Calculated properties

Crystal & Symmetry & System & measured & Method & Remark & Result \\
\hline
CsCl-type HgMn & - & under biaxial strain of -3% in the (111) plane & - & DFT-PBE & - & net spin moment 0.00 μB per atom \\
YAlN2 & R3m & - & - & DFT-PBEsol & - & lowest optical-branch frequency at the BZ center (negative for an imaginary mode) 131.2 cm⁻¹; direction-averaged optical dielectric constant 6.548; n$_∞$ (orientational average) 2.559; linear birefringence (e-ray index minus o-ray index) -0.186 \\
ordered Hf$_{0.75}$Ti$_{0.25}$O$_2$ & Amm2 & at the lattice parameters of Hf$_3$ZrO$_8$ & - & DFT-r2SCAN & - & calculated E$_g$^dir 3.133 eV \\
ScNbGa2Sb2 & Amm2 & +2.4% biaxial strain in the (001) plane & - & PET-MAD-S 1.6 (machine-learned potential) & - & E$_{strain}$ 12.05 meV atom⁻¹; mean in-plane normal stress in the tension-positive convention 3.886 GPa \\
Nb$_2$LiNaO$_6$ & R3 & under biaxial strain of -1.2% in the (0001) plane & - & DFT-PBEsol & - & lattice strain Δd/d$_0$ of the (0001) planes 0.779 % \\
TiSe$_2$ & P$\bar{3}$m1 & at the lattice parameters of SnSe$_2$ & - & rev-vdW-DF2 & - & mean Fermi velocity ⟨v$_F$⟩ 1.911 10⁵ m/s \\
Ti$_2$CSn MAX phase & - & under biaxial strain of +1.6% in the (0001) plane & - & DFT-r2SCAN & - & V/N 15.2 A^3/atom \\
MnBiS$_3$ & C2/m & under biaxial strain of +2.25% in the (010) plane & - & DFT (LDA) & - & net spin moment 0.00 μB per atom \\
rock-salt CsF & Fm-3m & - & band gap 9.8 eV (rock salt, mostly low-temperature values) & rSCAN & - & calculated band-gap energy 6.09 eV \\
β-Si$_3$N$_4$ & - & starting from the P63 structure & Si3N4 (amorphous): band gap 5.0 eV (stoichiometric) & HSE06@PBE & - & calculated band-gap energy 5.78 eV \\
Ti6Ni16Ge7 & Fm-3m & +3.6% biaxial strain in the (110) plane & - & DFT-PBEsol & - & V/N 12.8 A^3/atom \\
Al$_2$Mn$_3$La$_3$C$_2$ & P$\bar{4}$m2 & - & - & MACE-MPA-0 (machine-learned potential) & doubtful: it relaxed to a cell whose proportions differ from the given one's by over 8% & E$_{form}$ 0.08 eV atom⁻¹ \\
TlCr$_2$ & I4/mmm & uniaxial strain ε = +1.5% along [001] & - & SevenNet-0 (machine-learned potential) & - & lowest optical-branch frequency at the BZ center (negative for an imaginary mode) 82.42 cm⁻¹ \\
BaCaTi2O6 & P4/mmm & at 4 GPa & - & DFT-PBEsol & doubtful & direction-averaged hole mass m$_h$ (harmonic mean) 1.115 m_0 \\
Sn$_2$CuAu & P$\bar{3}$1m & uniaxial strain ε = +2.4% along [1$\bar{1}$00] & - & DFT-PBEsol & - & V/N 20.6 A^3/atom \\
Ag$_3$CsO$_2$ & P$\bar{3}$m1 & - & - & DFT-PBE & without LO-TO splitting & ω$_{max}$(Γ) 495 cm⁻¹ \\